First-principles data

substitutional C on the Si site with added H near the SiO2/4H-SiC{0001} interface, 6.4 Å into the 4H-SiC from interface 2, the C face, (000-1), of 4H-SiC against SiO2 | HSE (remark: one site in one model; the passivant doesn't stay bonded at the defect; not checked against measurements) | binding energy (positive if bound) relative to a free H atom (charge 0 before and after): 1.58 eV | binding energy (positive if bound) relative to a free H atom (Fermi level at the VBM of 4H-SiC): 3.09 eV | binding energy (positive if bound) relative to a free H atom (Fermi level at mid-gap of 4H-SiC): 1.58 eV